Simulation summary

formula; space group; case; theory; remark; result
bare AlN(10-10) surface; -; "Zn atom (in C2H5Zn; bonded to C, and to N of the surface) of the adsorbed product of the step ZnEt2 → ZnEt* + Et*, adsorption density 1.08 nm⁻²"; r2SCAN on r2SCAN+rVV10 geometries; the product may have lower forms; "ground-state Bader charge of Zn 0.86 e; QTAIM charge of Zn in the presence of the core hole, including the hole's charge 1.38 e; screening electrons gained by the adsorbate with the core hole (Bader count, which overstates charge transfer) 0.26"
C1 Mo2; Pbcn, orthorhombic; Zn in an interstitial position; r²SCAN; -; "Bader charge on Zn -0.19 e; local magnetic moment on Zn 0 μ_B; relaxation volume 13.8 Å3; closest Zn-C contact 2.34 Å; closest Zn-Mo contact 2.36 Å"
As1 Ga1; -; N-Zn pair (N_{As}–Zn_{Ga}), charge -1, atom: Zn with 1 N at 2.12 Å and 3 As at 2.51 Å, part of the defect; r²SCAN; -; ground-state Bader charge of Zn 0.73 e
hydroxylated α-Al2O3 (0001) facet with bridge-bonded OH at a surface concentration of 15.3/nm²; -; Zn atom (bonded to 3 O of the surface) of the adsorbed product of the step O-H* + O-ZnEt* → (O)2Zn* + C2H6 (earlier: ZnEt2 binds at O-H and loses Et as C2H6), adsorption density 0.73 nm⁻²; r2SCAN on r2SCAN+rVV10 geometries; the product may have lower forms; "ground-state Bader charge of Zn 1.25 e; QTAIM charge of Zn in the presence of the core hole, including the hole's charge 1.87 e; screening electrons gained by the adsorbate with the core hole (Bader count, which overstates charge transfer) 0.38"
hydroxylated (0001) surface of wurtzite ZnO with 5.6 bridging OH groups per nm²; -; "surface Zn atom (bonded to 4 O; 1.3 Å below the adsorbate-free surface's top heavy atom; one of 2 alike) beside the adsorbed product of the step O-ZnMe* + H2O → O-Zn(OH)* + CH4 (earlier: ZnMe2 binds at O-H and loses Me as CH4), adsorption density 0.92 nm⁻²"; r2SCAN on r2SCAN+rVV10 geometries; "the slab has an unscreened polarization field; the product may have lower forms"; "ground-state Bader charge of Zn 1.25 e; QTAIM charge of Zn in the presence of the core hole, including the hole's charge 1.81 e; spread of the Zn 2p3/2 initial-state shifts across like atoms (highest minus lowest) 0.08 eV"
substitutional zinc on an tungsten site in a-W50Si20N30; -; averaged over sites; r²SCAN; a learned potential made the glass; "Bader charge of Zn 0.59 e; atoms-in-molecules (AIM) volume of Zn 11.3 Å3; Zn magnetic moment 0 μ_B; distance between Zn and the closest atom 2.00 Å"
Ga1 N1; -; As-Zn pair (As_{N}–Zn_{Ga}), charge +1, atom: Zn with 3 N at 1.94 Å and 1 As at 2.35 Å, part of the defect; r²SCAN; the ground state's spin is unsure; ground-state Bader charge of Zn 0.99 e
zincblende ZnS; -; Na-vacancy pair (Na_{Zn}–V_{Zn}), in the q = -1 charge state; r²SCAN; -; "⟨q_Bader⟩ over 2 Zn atoms at 4.9 Å from the defect centre 0.94 e; ⟨q_Bader⟩ over 2 Zn atoms at 5.0 Å from the defect centre 0.93 e; net Bader charge of one zinc atom located 5.5 Å from the centre of the defect 0.93 e"
N6 Ta5; P63/mcm, hexagonal; migration of the Zn interstitial; r²SCAN; -; "net Bader charge of the Zn atom in the transition state 1.25 e; μ(Zn) at the transition state 0 μ_B; saddle-point relaxation volume 11.6 Å3; shortest Zn-N interatomic distance at the saddle point 2.12 Å"
Se1 Zn1; -; Se vacancy, charge +2, atom: Zn with 3 Se at 2.37 Å, 3.1 Å from the defect; r²SCAN; -; "ground-state Bader charge of Zn 0.77 e; change in Zn Bader charge relative to the perfect crystal -0.03 e"
one Zn atom on free-standing monolayer 1H-WSe2 with a vacancy of one W and three of its Se neighbours (cut from the upper face); -; where it lands from above; r2SCAN+rVV10; -; "Bader charge of Zn 0.41 e; Hirshfeld atomic spin moment, Zn 0.00 μ_B; net spin moment 0.0 μ_B; shortest zinc–selenium distance 2.46 Å; shortest zinc–tungsten distance 2.71 Å"
Pd2 Si1; P-62m, hexagonal; Zn dopant on a Pd site, most stable of the symmetry-inequivalent sites; r²SCAN; -; "Bader charge on Zn 0.54 e; local magnetic moment on Zn 0 μ_B; relaxation volume 1.1 Å3; closest Zn-Si contact 2.66 Å; closest Zn-Pd contact 2.68 Å"